r2SCAN predicts that Sn2Ti6As [P-62m] has a ⟨q_Bader⟩(Ti) of 0.98 e, a ⟨q_Bader⟩(Sn) of -1.80 e and a ⟨q_Bader⟩(As) of -2.26 e.

r2SCAN predicts that GaCuPt2La [I-4m2] has a 3d-projected electron count per Cu site in the occupied bands of 9.7, a copper 3d band centre (filled states only, Fermi level at zero) of -2.66 eV, a 4s-projected electron count per Ga site in the occupied bands of 1.3, a gallium 4s band centre (filled states only, Fermi level at zero) of -6.86 eV, a 4p-projected electron count per Ga site in the occupied bands of 2.2 and a gallium 4p band centre (filled states only, Fermi level at zero) of -3.70 eV.

r2SCAN+rVV10 shifted to the HSE06 gap gives LaKS4 [P4/nbm] a calculated energy difference ΔE (absorption onset minus band gap) of 0.88 eV, a direct optical absorption onset E_onset at 10 μm⁻¹ of 3.59 eV, a direct-transition absorption coefficient α(589 nm) of 0.00 per μm and an ideal solar cell efficiency η (thickness L = 0.5 μm, direct absorption) of 3.1 %.

HSE06 gives NpYLi2S4 [P2/m] a calculated direct gap Eg^dir of 1.87 eV.

r2SCAN predicts that Ta3NpCs2O12 [R-3m] has an avg. Bader vol. (Cs) of 37.9 Å³, an avg. Bader vol. (Np) of 13.1 Å³, an avg. Bader vol. (Ta) of 9.0 Å³ and an avg. Bader vol. (O) of 15.2 Å³.

r2SCAN+rVV10 predicts that AuAgBr2Cl2 [C2/c] has an electron effective mass m* of 1.00 m_e.

r2SCAN+rVV10 predicts that NpPd2Rb2Se4 [C2/m] has an abs(m_spin) on Np (SOC) of 2.96 Bohr magnetons.

HSE06 gives Al2BaSi3O4N4 [Cmc21] a calculated energy band gap of 4.95 eV.

r2SCAN gives Co4Ni3 [Immm] a calculated energy band gap of 0.00 eV.

r2SCAN+U predicts that Ta2FeCa2O8 [C2/c] has a Curie-Weiss temperature θCW of 3.4 K.

HSE06 predicts that NiMgN [P4/mmm] has a calculated energy band gap of 0.00 eV.

r2SCAN+U+rVV10 gives Cs2LiMnBr6 [P-3m1] a Mn 3d PDOS at EF (states/eV/Mn atom) of 0.55 and a Br 4p PDOS at EF (states/eV/Br atom) of 0.33.